Calculations on Au on Si's site next to interstitial vanadium (V, which isn't a vacancy) in diamond cubic Si (space group Fd-3m) (charge 0, spin 1, about C3v symmetry, nucleus: Si with 4 Si at 2.33 to 2.36 Å, 4.79 Å from the atom with the most spin, mean of 3 alike) with hybrid DFT (HSE06) (remark: the isotropic part lacks core polarization) yield an isotropic ²⁹Si hyperfine coupling a of -14.4 MHz and an axial ²⁹Si hyperfine coupling b (A∥ = a + 2b) of -0.42 MHz.
Calculations on Pt at an interstitial site in 4H-SiC (4H polytype, charge +1, spin 1/2, about C1 symmetry, nucleus: Si with 4 C at 1.85 to 1.93 Å and 1 Pt at 2.53 Å, 1.87 Å from the atom with the most spin) with hybrid DFT (HSE06) (remark: the isotropic part lacks core polarization) yield an isotropic ²⁹Si hyperfine coupling a of 15.4 MHz and an axial ²⁹Si hyperfine coupling b (A∥ = a + 2b) of 0.81 MHz.